With r2SCAN, we obtain for Cs2SiH6 (space group #225) an average electron effective mass of 0.44 m_e.
Calculations on calcium selenate (CaSeO4) (space group #141) with r²SCAN+rVV10 yield an average electron effective mass of 0.54 m_e.